Calculated properties

monoclinic NiTa₂O₆ (C2/m, no. 12) | vdW-DF | magnetic moment 0.22 μB per atom
tetragonal YHfGe (P4/nmm, no. 129) | PET-OMAD-S (machine-learned potential) | volume 22.1 Å³ per atom